First-principles data

Q: What does PBEsol on HSE06 geometries give for the point defect Va_O in hexagonal La₂O₃ [P3̄m1, #164] (charge -1, spin 1/2, on the O site with 6 La at a mean 2.73 Å, about C3v symmetry, nucleus: La with 6 O at 2.34 to 2.73 Å, 6.13 Å from the atom with the most spin, mean of 3 alike) (remark: hardly checked against measurements for such a metal; this charge is never the stable one; the defect's images may have set the spin's place; the orbital term is left out, and may be large; the isotropic part lacks core polarization)?
A: The isotropic ¹³⁹La hyperfine coupling a is -6.39 MHz and the axial ¹³⁹La hyperfine coupling b (A∥ = a + 2b) is -0.58 MHz.